When monoclinic silver(I) carbonate (001) (d_slab = 14.8 Å) is calculated with DFT (r2SCAN), the theoretical band gap is 1.1 eV. When bulk Ag2CO3 (monoclinic, P21/m) is measured, the band gap is 2.5 eV. When a Li substitutional on Mg in trigonal ordered Mg0.25Cd0.5Zn0.25O [P3m1] (site fraction 1/4) is calculated with PBEsol+D3 (remark: doubtful: it includes the strain energy of another functional's geometry), the substitution energy is 3.1 eV. When a S substitutional on N in trigonal Ti3CN2 [P-3m1] (site fraction 1/8) is calculated with DFT (PBE), the lattice constant a is 3.073 Å, the lattice constant c is 7.519 Å, the mean distance from the doped site to its 6 nearest neighbours is 2.348 Å and the change in volume per atom is 4.693 %. When a nanosheet of ZnBi2Se4 (zinc bismuth selenide) is calculated with DFT (r2SCAN), the theoretical widest gap near the Fermi level is 1.210 eV and the theoretical gap between filled and empty levels is 1.210 eV. When a (001) slab of lautite (CuAsS) (d_slab = 5.5 Å) is calculated with DFT (r2SCAN), the density of states within about 0.2 eV of the Fermi level is 0.305 states/eV per atom. When a neutral Al vacancy defect (3-fold site) in rhombohedral Sr-Al compound Sr5Al9 [R-3m] (periodic cell with 28 atoms) is calculated with DFT (PBE), the density of states within about 0.4 eV of the Fermi level is 0.500 states/eV per atom. We ran DFT (PBE) on monoclinic ordered Hf2.5Zr0.5N2 [Pm] and found that its density of states within about 0.4 eV of the Fermi level is 0.394 states/eV per atom and its energy of mixing from Hf3N2 and Zr3N2 in the R-3m structure is 1.193 meV/atom. We ran DFT (r2SCAN) on a neutral Ne interstitial in YNiSb [F-43m] (24-atom cell) and found that its largest shift of a host atom is 0.084 Å. When the (11-20) surface of GaAlPSb [R3m] (4.2 Å film) is calculated with DFT (LDA) (remark: doubtful: it includes the strain energy of another functional's geometry), the surface energy is 0.6 J/m². We ran DFT (LDA) on the (110) surface of L10 PtFe [P4/mmm] (9.5 Å film) and found that its net moment is 1.6 μB per atom. When the (11-20) surface of PbSiGe2 [P3m1] (8.3 Å film) is calculated with DFT (LDA), the surface energy is 0.9 J/m². We ran MEAM (force field) on 3C-elemental silver (111) (d_slab = 4.8 Å) and found that its surface energy is 0.8 J/m². As measured, Ag (Fm-3m) has a mean surface energy of 1.13 J/m² (solid-vapor). We ran PET-MAD-S 1.6 (machine-learned potential) on the (110) surface of vacancy-ordered double perovskite Cs2SnCl6 [Fm-3m] (7.3 Å film) and found that its surface energy is 0.1 J/m². We ran HSEsol on rhombohedral ordered Sc0.6Al0.4N [R-3m] and found that its theoretical band gap is 1.4 eV. When orthorhombic BN (boron nitride) [Fmm2] is calculated with GFN1-xTB (tight binding), the theoretical widest gap near the Fermi level is 3.806 eV and the theoretical gap between filled and empty levels is 3.806 eV. Experimentally, BN (hexagonal, P63/mmc) has a band gap of 5.97 eV (single crystal). When a neutral N vacancy defect in willemite-II trisilicon tetranitride (periodic cell with 28 atoms) is calculated with PW91, the theoretical widest gap near the Fermi level is 1.889 eV and the theoretical gap between filled and empty levels is 0.000 eV. Measurements on undoped Si3N4 (amorphous) find a band gap of 5.0 eV (298 K). When the (11-20) surface of ScZn2Te3H [P-6m2] (7.8 Å film) is calculated with AM05, the electron affinity is 4.3 eV. We ran DFT (PBE) on a neutral O vacancy (3-fold site) in SnSiO4 [P-421m] (24-atom cell, from the pure elements) (remark: doubtful: it includes the strain energy of another functional's geometry) and found that its defect formation energy is 3.6 eV. When tetragonal InAl2Sb3 (indium aluminum antimonide) [I-4m2] is calculated with WC (remark: doubtful: it includes the strain energy of another functional's geometry), the energy of formation is -0.1 eV per atom. We ran SevenNet-l3i5+D3(BJ) (machine-learned potential) on Sc8AlGaN10 [R-3m] and found that its shear modulus (Hill average) is 119.1 GPa, its Young's modulus (Hill average) is 300.6 GPa, its elastic constant C11 is 382.6 GPa, its elastic constant C12 is 139.7 GPa, its elastic constant C13 is 108.1 GPa and its elastic constant C33 is 417.5 GPa. We ran rev-vdW-DF2 on the (11-20) surface of AlVC2 [P3m1] (8.5 Å film) and found that its ionization potential is 4.5 eV. When hexagonal Y4P2Se3 [P-6m2] is calculated with DFT (r2SCAN), the energy of formation is -1.6 eV per atom. When a sheet of ZrVSe2Te2 [Pm] (2 layers) is calculated with PBE+D3(BJ), the mean distance to the nearest neighbour is 2.623 Å, the height between the outermost atoms is 9.763 Å and the mean spacing of the layers is 6.290 Å. We ran DFT (PBE) on orthorhombic ordered Mg0.25Zn0.75O (010) [Amm2] (d_slab = 11.9 Å) and found that its mean distance to the nearest neighbour is 1.927 Å, its distance between the film's outermost nuclei is 10.90 Å and its shortest distance between two atoms is 1.862 Å.